DFT results

crystal, space group, theory, remark, result
ordered ZnSe0.25S0.75, R3m, r2SCAN, signs depend on the cell's orientation, piezoelectric stress coefficient (e15) -0.05 C/m²; piezoelectric stress coefficient (e22) 0.07 C/m²; piezoelectric stress coefficient (e31) -0.04 C/m²; piezoelectric stress coefficient (e33) 0.12 C/m²
NbNiGe, Pnma, r2SCAN, -, rms displacement along one axis at 0 K (Nb) 0.035 Å; rms displacement along one axis at 0 K (Ni) 0.042 Å; rms displacement along one axis at 0 K (Ge) 0.037 Å